Relaxed structures from a DFT study of AlCp adsorbed on Al-terminated NiAl(100)

They can include metastable forms and reference structures, such as a clean host or a free molecule. Learned potentials proposed many of the starting structures, and made any amorphous part.

A slab (Al49C5H5Ni36), relaxed in rev-vdW-DF2 with the first 48 atoms held:
95
Lattice="10.3862 0 0 -3.9947 9.5872 0 0 0 25" pbc="T T F"
Al 1.997 0.4 6
Al 5.992 1.198 6
Al -0.399 1.997 6
Al 3.595 2.796 6
Al 7.59 3.595 6
Al 1.198 4.394 6
Al 5.193 5.193 6
Al -1.198 5.992 6
Al 2.796 6.791 6
Al 6.791 7.59 6
Al 0.399 8.389 6
Al 4.394 9.188 6
Ni 0 0 7.44
Ni 3.995 0.799 7.44
Ni 7.989 1.598 7.44
Ni 1.598 2.397 7.44
Ni 5.593 3.196 7.44
Ni -0.799 3.995 7.44
Ni 3.196 4.794 7.44
Ni 7.19 5.593 7.44
Ni 0.799 6.392 7.44
Ni 4.794 7.19 7.44
Ni -1.598 7.989 7.44
Ni 2.397 8.788 7.44
Al 1.997 0.4 8.881
Al 5.992 1.198 8.881
Al -0.399 1.997 8.881
Al 3.595 2.796 8.881
Al 7.59 3.595 8.881
Al 1.198 4.394 8.881
Al 5.193 5.193 8.881
Al -1.198 5.992 8.881
Al 2.796 6.791 8.881
Al 6.791 7.59 8.881
Al 0.399 8.389 8.881
Al 4.394 9.188 8.881
Ni 0 0 10.321
Ni 3.995 0.799 10.321
Ni 7.989 1.598 10.321
Ni 1.598 2.397 10.321
Ni 5.593 3.196 10.321
Ni -0.799 3.995 10.321
Ni 3.196 4.794 10.321
Ni 7.19 5.593 10.321
Ni 0.799 6.392 10.321
Ni 4.794 7.19 10.321
Ni -1.598 7.989 10.321
Ni 2.397 8.788 10.321
Al 2.014 0.412 11.769
Al 5.998 1.175 11.798
Al -0.395 2.018 11.769
Al 3.614 2.766 11.763
Al 7.614 3.598 11.798
Al 1.163 4.399 11.763
Al 5.228 5.188 11.763
Al -1.222 5.989 11.798
Al 2.778 6.822 11.763
Al 6.786 7.57 11.769
Al 0.393 8.412 11.798
Al 4.377 9.176 11.769
Ni 3.196 4.793 13.006
Ni 0 0 13.174
Ni 8.046 1.56 13.221
Ni 1.618 2.427 13.201
Ni 5.6 3.191 13.223
Ni 0.793 6.396 13.223
Ni 4.774 7.161 13.2
Ni -1.655 8.027 13.221
Ni 4.003 0.853 13.349
Ni -0.752 4.023 13.349
Ni 7.144 5.564 13.349
Ni 2.388 8.735 13.349
Al 1.964 0.432 14.621
Al 6.044 1.211 14.64
Al -0.356 1.979 14.621
Al 7.599 3.543 14.64
Al -1.207 6.045 14.64
Al 6.747 7.608 14.622
Al 0.348 8.377 14.64
Al 4.428 9.154 14.622
Al 3.582 2.888 14.689
Al 1.288 4.417 14.689
Al 5.104 5.171 14.688
Al 2.811 6.7 14.688
Al 3.195 4.793 16.626
H 3.185 2.502 18.58
C 3.194 3.588 18.609
H 1.014 4.105 18.583
H 5.382 4.072 18.562
C 2.05 4.433 18.611
C 4.351 4.415 18.6
C 2.5 5.782 18.603
C 3.922 5.772 18.596
H 4.568 6.646 18.554
H 1.867 6.666 18.568

A slab (Al49C5H5Ni36), relaxed in rev-vdW-DF2 with the first 48 atoms held:
95
Lattice="10.3862 0 0 -3.9947 9.5872 0 0 0 25" pbc="T T F"
Al 1.997 0.4 6
Al 5.992 1.198 6
Al -0.399 1.997 6
Al 3.595 2.796 6
Al 7.59 3.595 6
Al 1.198 4.394 6
Al 5.193 5.193 6
Al -1.198 5.992 6
Al 2.796 6.791 6
Al 6.791 7.59 6
Al 0.399 8.389 6
Al 4.394 9.188 6
Ni 0 0 7.44
Ni 3.995 0.799 7.44
Ni 7.989 1.598 7.44
Ni 1.598 2.397 7.44
Ni 5.593 3.196 7.44
Ni -0.799 3.995 7.44
Ni 3.196 4.794 7.44
Ni 7.19 5.593 7.44
Ni 0.799 6.392 7.44
Ni 4.794 7.19 7.44
Ni -1.598 7.989 7.44
Ni 2.397 8.788 7.44
Al 1.997 0.4 8.881
Al 5.992 1.198 8.881
Al -0.399 1.997 8.881
Al 3.595 2.796 8.881
Al 7.59 3.595 8.881
Al 1.198 4.394 8.881
Al 5.193 5.193 8.881
Al -1.198 5.992 8.881
Al 2.796 6.791 8.881
Al 6.791 7.59 8.881
Al 0.399 8.389 8.881
Al 4.394 9.188 8.881
Ni 0 0 10.321
Ni 3.995 0.799 10.321
Ni 7.989 1.598 10.321
Ni 1.598 2.397 10.321
Ni 5.593 3.196 10.321
Ni -0.799 3.995 10.321
Ni 3.196 4.794 10.321
Ni 7.19 5.593 10.321
Ni 0.799 6.392 10.321
Ni 4.794 7.19 10.321
Ni -1.598 7.989 10.321
Ni 2.397 8.788 10.321
Al 1.997 0.42 11.74
Al -1.162 5.996 11.75
Al 6.774 7.592 11.728
Al 5.988 1.164 11.798
Al -0.415 2 11.766
Al 3.595 2.785 11.771
Al 7.588 3.588 11.783
Al 1.194 4.4 11.767
Al 5.196 5.186 11.754
Al 2.8 6.809 11.771
Al 0.423 8.388 11.782
Al 4.368 9.188 11.778
Ni 7.24 5.632 13.123
Ni -1.619 8.015 13.124
Ni 1.595 2.422 13.232
Ni 5.58 3.126 13.213
Ni 3.182 4.783 13.176
Ni 6.388 9.557 13.15
Ni 3.97 0.797 13.261
Ni 7.936 1.621 13.261
Ni -0.778 4.012 13.265
Ni 0.843 6.389 13.295
Ni 4.806 7.195 13.272
Ni 2.401 8.757 13.383
Al 5.281 5.17 14.512
Al 1.953 0.383 14.563
Al -0.404 1.948 14.57
Al -1.216 6.063 14.585
Al 2.867 6.705 14.643
Al 6.819 7.585 14.593
Al 0.327 8.381 14.618
Al 4.44 9.214 14.62
Al 3.548 2.796 14.701
Al 7.67 3.686 14.687
Al 1.17 4.381 14.694
Al 5.962 1.169 14.769
Al 5.822 3.226 16.407
C 1.91 4.348 16.588
C 3.04 3.271 16.669
C 2.647 5.621 16.913
H 2.69 2.334 17.128
H 2.141 6.582 17.078
H 1.097 4.18 17.323
C 3.9 5.365 17.421
C 4.203 3.924 17.468
H 4.567 6.136 17.817
H 4.33 3.587 18.516

A slab (Al49C5H5Ni36), relaxed in rev-vdW-DF2 with the first 48 atoms held:
95
Lattice="10.3862 0 0 -3.9947 9.5872 0 0 0 25" pbc="T T F"
Al 1.997 0.4 6
Al 5.992 1.198 6
Al -0.399 1.997 6
Al 3.595 2.796 6
Al 7.59 3.595 6
Al 1.198 4.394 6
Al 5.193 5.193 6
Al -1.198 5.992 6
Al 2.796 6.791 6
Al 6.791 7.59 6
Al 0.399 8.389 6
Al 4.394 9.188 6
Ni 0 0 7.44
Ni 3.995 0.799 7.44
Ni 7.989 1.598 7.44
Ni 1.598 2.397 7.44
Ni 5.593 3.196 7.44
Ni -0.799 3.995 7.44
Ni 3.196 4.794 7.44
Ni 7.19 5.593 7.44
Ni 0.799 6.392 7.44
Ni 4.794 7.19 7.44
Ni -1.598 7.989 7.44
Ni 2.397 8.788 7.44
Al 1.997 0.4 8.881
Al 5.992 1.198 8.881
Al -0.399 1.997 8.881
Al 3.595 2.796 8.881
Al 7.59 3.595 8.881
Al 1.198 4.394 8.881
Al 5.193 5.193 8.881
Al -1.198 5.992 8.881
Al 2.796 6.791 8.881
Al 6.791 7.59 8.881
Al 0.399 8.389 8.881
Al 4.394 9.188 8.881
Ni 0 0 10.321
Ni 3.995 0.799 10.321
Ni 7.989 1.598 10.321
Ni 1.598 2.397 10.321
Ni 5.593 3.196 10.321
Ni -0.799 3.995 10.321
Ni 3.196 4.794 10.321
Ni 7.19 5.593 10.321
Ni 0.799 6.392 10.321
Ni 4.794 7.19 10.321
Ni -1.598 7.989 10.321
Ni 2.397 8.788 10.321
Al 5.99 1.177 11.736
Al 7.609 3.605 11.736
Al 2 0.405 11.8
Al -0.384 2.003 11.752
Al 3.596 2.8 11.764
Al 1.202 4.395 11.759
Al 5.19 5.191 11.764
Al -1.213 6.009 11.774
Al 2.797 6.787 11.759
Al 6.787 7.585 11.8
Al 0.379 8.396 11.774
Al 4.395 9.171 11.752
Ni 7.995 1.594 13.136
Ni 5.644 3.161 13.149
Ni 0.795 6.394 13.123
Ni -0.001 0.001 13.198
Ni 4.013 0.801 13.232
Ni -0.768 4.025 13.223
Ni 7.196 5.574 13.232
Ni 2.381 8.748 13.222
Ni 1.603 2.453 13.258
Ni 3.158 4.819 13.253
Ni 4.744 7.164 13.258
Ni -1.615 8.001 13.305
Al 6.03 1.192 14.558
Al -0.429 1.993 14.566
Al 3.658 2.815 14.574
Al 7.611 3.562 14.558
Al 5.2 5.128 14.574
Al 4.387 9.217 14.566
Al 1.992 0.524 14.711
Al 1.192 4.405 14.725
Al -1.214 5.973 14.682
Al 2.784 6.793 14.725
Al 6.674 7.547 14.711
Al 0.411 8.41 14.682
C 0.933 5.36 16.506
C 1.802 6.665 16.506
Al -2.009 8.263 16.514
C -0.543 5.851 16.621
C 0.782 7.839 16.621
H -1.184 5.139 17.166
H 1.193 8.704 17.166
C -0.467 7.235 17.284
H 1.203 4.723 17.367
H 2.495 6.66 17.367
H -0.38 7.177 18.385
